Simulation summary

| compound | space group | method | result |
|---|---|---|---|
| SnPdCa | Pnma | r2SCAN | density 6.48 g/cm³; energy above competing phases -42 meV/atom; cohesive energy 3.99 eV/atom; states at Fermi level 0.37 per eV per atom |
| AuCu2PSe4 | Pmn21 | r2SCAN | density 6.45 g/cm³; energy above competing phases 59 meV/atom; cohesive energy 3.21 eV/atom |
| K2Ge3O7 | P-421m | r2SCAN+rVV10 | density 3.69 g/cm³; energy above competing phases 32 meV/atom; cohesive energy 4.78 eV/atom |
| LiKSi2O5 | P21 | r2SCAN | density 2.57 g/cm³; energy above competing phases -15 meV/atom; cohesive energy 5.69 eV/atom |
| CsTaTe3 | P63/mmc | optB86b-vdW | density 6.59 g/cm³; energy above competing phases -2 meV/atom; states at Fermi level 0.43 per eV per atom |
| LiSi6S | C2/m | r2SCAN+rVV10 | density 2.16 g/cm³; energy above competing phases 65 meV/atom; cohesive energy 4.51 eV/atom |
| IrCu2Cl6 | R-3 | optB86b-vdW | density 4.71 g/cm³; energy above competing phases 16 meV/atom; states at Fermi level 1.05 per eV per atom |
| Ti2NdNaO6 | Pmc21 | r2SCAN | density 5.22 g/cm³; energy above competing phases -26 meV/atom |